{"compound": "VAu5Ag2", "space_group": "I4/mmm, tetragonal", "method": "r2SCAN+rVV10", "total magnetic moment per atom [μB/atom]": 0.3}
{"compound": "AgFe2SbTe4", "space_group": "Aem2, orthorhombic", "system": "+2.4% equibiaxial strain in (001)", "method": "DFT (r2SCAN)", "remark": "doubtful: it relaxed to a cell whose proportions differ from the given one's by over 8%", "total magnetic moment per atom [μB/atom]": 0.0}
{"compound": "AlB2-type MnB2", "space_group": "P6/mmm", "measured": "saturation moment per atom = 0.0833 μB (AlB2 type, bulk magnetic measurements)", "method": "DFT (PBEsol)", "remark": "not the ground state", "total magnetic moment per atom [μB/atom]": 0.6}
{"compound": "Co2Mg3", "space_group": "P-3m1, trigonal", "method": "rMS-RPBEl", "total magnetic moment per atom [μB/atom]": 0.6}
{"compound": "AgNi2VS4", "space_group": "P-42m, tetragonal", "system": "-1% equibiaxial strain in (001)", "method": "DFT (LDA)", "remark": "doubtful: the smearing may have much effect on the result", "total magnetic moment per atom [μB/atom]": 0.0}
{"compound": "Ba2EuSb2", "space_group": "P-3m1, trigonal", "method": "ωB97X", "total magnetic moment per atom [μB/atom]": 1.4}
{"compound": "TiVCr2N4", "space_group": "Pmm2, orthorhombic", "system": "pressure: 4.5 GPa", "method": "DFT (r2SCAN)", "remark": "doubtful", "total magnetic moment per atom [μB/atom]": 0.4}
{"compound": "MnNi3Pt", "space_group": "I4mm", "system": "on the lattice of MnNi3Co", "method": "DFT (r2SCAN)", "total magnetic moment per atom [μB/atom]": 1.2}